{"compound": "Mg2Ni2Al2O9", "space_group": "P-3c1", "method": "r2SCAN meta-GGA", "density [g/cm³]": 4.50, "energy above competing phases [meV/atom]": 89, "cohesive energy [eV/atom]": 5.23}
{"compound": "Ba1 Pb2", "space_group": "P-3m1", "method": "r2SCAN meta-GGA", "density [g/cm³]": 8.03, "energy above competing phases [meV/atom]": -29, "cohesive energy [eV/atom]": 3.21, "states at Fermi level [per eV per atom]": 0.02}
{"compound": "scandium oxyiodide", "space_group": "I4/m", "method": "r²SCAN+rVV10", "density [g/cm³]": 4.68, "energy above competing phases [meV/atom]": 130, "cohesive energy [eV/atom]": 5.55}
{"compound": "Li4 Nb1 O4", "space_group": "P2/c", "method": "r2SCAN meta-GGA", "density [g/cm³]": 3.23, "energy above competing phases [meV/atom]": 99, "cohesive energy [eV/atom]": 4.99, "states at Fermi level [per eV per atom]": 0.19}